Calculated properties

Ag (Fm-3m)
functional: GGA-PBEsol
density of electronic states g(E) within roughly 0.4 eV on either side of the Fermi level: 0.303 states/eV per atom

Ru-Cu-Al compound RuCuAl2 (P4/mmm), Si_Al, 1 in 16
functional: DFT-LDA
density of electronic states g(E) within roughly 0.4 eV on either side of the Fermi level: 0.397 states/eV per atom

hexagonal WC (P-6m2), Se_C, under -3% of biaxial strain in the (0001) plane, 1 in 18
functional: DFT-LDA
density of electronic states g(E) within roughly 0.4 eV on either side of the Fermi level: 0.116 states/eV per atom

strontium zinc antimonide Sr3Zn4Sb4 (C2/m)
functional: GGA-PBEsol
density of electronic states g(E) within roughly 0.4 eV on either side of the Fermi level: 0.361 states/eV per atom

calcium copper phosphide CaCuP (P6_3/mmc)
functional: GGA-PBE
remark: doubtful
density of electronic states g(E) within roughly 0.4 eV on either side of the Fermi level: 0.116 states/eV per atom

Fe-Co compound Fe9Co7 (Pm-3m)
functional: GGA-PBEsol
density of electronic states g(E) within roughly 0.4 eV on either side of the Fermi level: 0.682 states/eV per atom
spin polarisation near the Fermi level: -37.09 %
maximum atom-resolved spin moment: 2.726 μB

cubic ReO3 (Pm-3m), Ta_Re, 1 in 8
functional: r2SCAN+SOC
remark: doubtful: the k-mesh, or the interpolation on it, may be too coarse
density of electronic states g(E) within roughly 0.4 eV on either side of the Fermi level: 0.220 states/eV per atom

InGa2AsSb2 (P3m1), Se_As, 1 in 4
functional: r2SCAN meta-GGA
density of electronic states g(E) within roughly 0.4 eV on either side of the Fermi level: 0.115 states/eV per atom

Cu3Co3S4Se2 (P3m1)
functional: GGA-PBE
density of electronic states g(E) within roughly 0.4 eV on either side of the Fermi level: 0.708 states/eV per atom
spin polarisation near the Fermi level: -8.63 %
maximum atom-resolved spin moment: 0.838 μB

MgSnAs2 (R3m), In substituting for Mg, 1 in 7
functional: GGA-PBEsol
remark: doubtful
density of electronic states g(E) within roughly 0.4 eV on either side of the Fermi level: 0.133 states/eV per atom

strontium platinum arsenide SrPtAs (P6_3/mmc)
functional: GGA-PBE
density of electronic states g(E) within roughly 0.4 eV on either side of the Fermi level: 0.548 states/eV per atom

cesium osmium oxide CsOs2O6 (I4_1/amd)
functional: GGA-PBEsol
density of electronic states g(E) within roughly 0.4 eV on either side of the Fermi level: 0.591 states/eV per atom

Ti3TaNi2Al6 (P2/m)
functional: GGA-PBE
density of electronic states g(E) within roughly 0.4 eV on either side of the Fermi level: 0.590 states/eV per atom

ZrNb3Si2C6 (P3m1)
functional: GGA-PBE
density of electronic states g(E) within roughly 0.4 eV on either side of the Fermi level: 0.292 states/eV per atom

Fe6CoPtPd2Ni2 (Cm)
functional: GGA-PBEsol
density of electronic states g(E) within roughly 0.4 eV on either side of the Fermi level: 0.839 states/eV per atom
spin polarisation near the Fermi level: -40.27 %
maximum atom-resolved spin moment: 2.802 μB
mixing energy relative to Fe3PtPdNi and Fe3CoPdNi in the Amm2 structure: 5.478 meV/atom

Mg-Ag-Au-Zn compound Mg5AgAuZn5 (Pm)
functional: GGA-PBEsol
remark: doubtful
density of electronic states g(E) within roughly 0.4 eV on either side of the Fermi level: 0.325 states/eV per atom